TaCu2Ga in Fm-3m / DFT (LDA) / mean carrier speed at the Fermi energy: 3.837 10⁵ m/s / arithmetic mean of the Voigt and Reuss shear moduli: 30.35 GPa / VRH Young's modulus: 86.48 GPa / stiffness matrix element C11: 206.3 GPa / stiffness matrix element C12: 184.8 GPa / stiffness matrix element C44: 58.80 GPa
hcp yttrium / LDA (VWN) (remark: doubtful) / mean carrier speed at the Fermi energy: 2.627 10⁵ m/s